formula  functional  remark  result
amorphous Al0.8Zn0.2O1.4 on GaN  r2SCAN with hybrid band edges  a learned potential made the glass  ΔEv (barrier for holes) 1.34 eV
Al3Ni on an a-HfO2 substrate  r2SCAN with HSE06 band edges  a learned potential made the glass; doubtful  Schottky barrier Φp 4.36 eV
BaRu on amorphous ZrO2  r2SCAN with HSE06 band edges  a learned potential made the glass; doubtful  Schottky barrier Φp 4.37 eV
Ni3Fe on an a-HfSiO4 substrate  r2SCAN with HSE06 band edges  a learned potential made the glass; doubtful  Schottky barrier Φp 4.28 eV
Nb3Be on amorphous HfSiO4  r2SCAN with HSE06 band edges  a learned potential made the glass; doubtful  Schottky barrier Φp 4.66 eV
Ta4N5(100)/BiSe2(10-1)  r2SCAN+rVV10 with HSE06 band edges  this method failed a lab check: a barrier's change between two metals on one substrate  Schottky barrier Φp 0.145 eV
I41/amd Sn(100) on Fm-3m PoO2(111)  r2SCAN+rVV10 with HSE06 band edges  this method failed a lab check: a barrier's change between two metals on one substrate  Schottky barrier Φp 2.44 eV
Im-3m Mo(100) on Fm-3m PbS(100)  r2SCAN+rVV10 with HSE06 band edges  this method failed a lab check: a barrier's change between two metals on one substrate  Schottky barrier Φp 0.138 eV
Hf3Mn on amorphous Al2O3  r2SCAN with HSE06 band edges  a learned potential made the glass; doubtful  Schottky barrier Φp 4.61 eV
a-Ti0.7Nb0.3O2.15/GaN  r2SCAN with hybrid band edges  a learned potential made the glass  ΔEv (barrier for holes) 1.14 eV
a-Al0.9Ho0.1O1.29N0.14/GaN  r2SCAN with hybrid band edges  a learned potential made the glass; 4f levels left out  ΔEv (barrier for holes) 0.727 eV
amorphous Al0.8Ca0.2O1.4 on GaN  r2SCAN with hybrid band edges  a learned potential made the glass  ΔEv (barrier for holes) 1.29 eV